First-principles data

- PtPdGeSi [Pm], +2% uniaxial strain along [001], other dimensions held: rSCAN density of states within about 0.2 eV of the Fermi energy 0.263 states/eV per atom
- CaMgCu2Al2 [P-3m1]: DFT-r2SCAN density of states within about 0.2 eV of the Fermi energy 0.359 states/eV per atom
- SrCu [R-3m]: PBEsol+D3(BJ) density of states within about 0.2 eV of the Fermi energy 0.565 states/eV per atom, Fermi-surface average of vF 4.933 10⁵ m/s
- ScGe2 [Cmcm], -2.4% biaxial strain in the (001) plane, other dimensions held: TM density of states within about 0.2 eV of the Fermi energy 0.363 states/eV per atom
- InBi (indium monobismuthide) [P4/nmm], -3.6% biaxial strain in the (100) plane, other dimensions held: r2SCAN+D3(BJ) (remark: doubtful) density of states within about 0.2 eV of the Fermi energy 0.214 states/eV per atom, Fermi-surface average of vF 6.799 10⁵ m/s
- Zr3Co2Cu [P4/mmm]: MS0 density of states within about 0.2 eV of the Fermi energy 1.011 states/eV per atom
- Rh4Co5Ni [P-6m2]: DFT-r2SCAN density of states within about 0.2 eV of the Fermi energy 0.964 states/eV per atom, spin polarization around the Fermi energy -19.89 %, largest on-site spin moment 2.034 Bohr magnetons
- Au5Al [P4/mmm], +1.6% biaxial strain in the (001) plane: DFT-HSE06 (remark: doubtful: it relaxed to a cell whose proportions differ from the given one's by over 8%) density of states within about 0.2 eV of the Fermi energy 0.244 states/eV per atom, strain-induced change in total energy 2.208 meV atom⁻¹, direction-averaged in-plane stress σip (positive for tension) 1.430 GPa
- In3As2Sb [Immm], +3% biaxial strain in the (001) plane, other dimensions held: DFT-PBEsol density of states within about 0.2 eV of the Fermi energy 0.594 states/eV per atom, strain-induced change in total energy 17.69 meV atom⁻¹, direction-averaged in-plane stress σip (positive for tension) 3.598 GPa
- Pd3Si4 [C2/m], +1% biaxial strain in the (001) plane: N12 density of states within about 0.2 eV of the Fermi energy 0.348 states/eV per atom
- Ta7Ni [Im-3m]: DFT-HSE06 density of states within about 0.2 eV of the Fermi energy 0.889 states/eV per atom
- WSnSeS3, free-standing 2D crystal: HSE12s density of states within about 0.2 eV of the Fermi energy 0.171 states/eV per atom